{"compound": "Sb on Si's site near the interface of pseudomorphic Si0.75Ge0.25 on Si(001)", "system": "2.1 Å into the Si0.75Ge0.25 from interface 1, at a site bonded to 4 Si", "method": "DFT-r2SCAN", "remark": "one site in one model; shallow levels aren't counted", "sole stable charge state within the Si0.75Ge0.25 band gap [e]": 1}
{"compound": "near-interface V_O, SiO2 on Si-strained Si0.75Ge0.25(110)", "system": "2.6 Å from interface 2 in a-SiO2, coordinated by 2 Si", "method": "HISS", "remark": "one site in one model; shallow levels aren't counted", "sole stable charge state within the Si0.75Ge0.25 band gap [e]": 0.00}
{"compound": "Si dangling bond (backed by two Si and one Ge) with added SH near the interface of HfO2/SiO2 on Si0.75Ge0.25(001) strained to Si", "system": "distance into Si0.75Ge0.25 from interface 1: 0.5 Å (upper (001) face of Si0.75Ge0.25, SiO2 overlayer)", "method": "DFT-r2SCAN", "remark": "one site in one model; shallow levels aren't counted; a lower structure may be missing; its depth differs with its charge", "sole stable charge state within the Si0.75Ge0.25 band gap [e]": 0.00}